HSE06 hybrid DFT gives an arsenic interstitial in wurtzite beryllium monoxide (charge +3) a minimum arsenic–oxygen separation r$_{min}$ of 1.78 Å, an As–O stretching force constant for the nearest O atom of 20.6 eV/Å², an arsenic–oxygen separation for the 2nd to 3rd closest neighbouring oxygen atoms of 1.83 Å, a bond-stretching force constant between arsenic and each of its 2nd to 3rd closest oxygen atoms of 13.1 eV/Å², a separation between arsenic and its 4th closest neighboring oxygen atom of 1.87 Å and an As–O stretching force constant for the 4th nearest O atom of 7.9 eV/Å².
HSE06 hybrid DFT gives arsenic at the oxygen position in m-hafnium(IV) oxide (threefold O site, charge +1, As relaxed off the site, like an interstitial beside a vacancy) a distance r(As–O) to the 4th nearest O (counting atoms neighbouring As or its site before relaxation) of 3.14 Å, an As–O bond-stretching force constant (4th closest O atom among the neighbours of As and of its original site) of 0.9 eV/Å², a distance r(As–Hf) to the 4th nearest Hf (counting atoms neighbouring As or its site before relaxation) of 3.18 Å and an As–Hf bond-stretching force constant (4th closest Hf atom among the neighbours of As and of its original site) of 1.0 eV/Å².